Calculations on HCOOH* → COOH* + H* on Ru(10-15) with 2.2 trimethylenemethane units per nm² preadsorbed (1.35 nm² cell, tmm: trimethylenemethane) with optB88-vdW//rev-vdW-DF2 (remark: the same calculation in rev-vdW-DF2 missed its lab check on clean surfaces' barriers; the layer has a lower arrangement that the search missed; the barrier may be too high, as the path starts above the reactants' lowest state; counts from the reactant's rearranged layer; the top may be too high, as its layer is in a higher form than the reactant's; the search may have missed a lower arrangement of the layer; any barrier to entering the layer is left out) yield an energy of the transition state relative to the gas-phase reactant of -0.68 eV.

Calculations on the decomposition of surface-bound (CH3)2NNH2 to surface-bound CH3N(CH2)NH2 and H on Ir(111) with 7.8 coadsorbed CO per nm² (1.03 nm² cell) with rev-vdW-DF2 (remark: this method missed its lab check on clean surfaces' barriers; the layer rearranges into a higher form than its reference, and a lower one may exist; any barrier to entering the layer is left out) yield an energy of the transition state relative to the gas-phase reactant of -0.12 eV.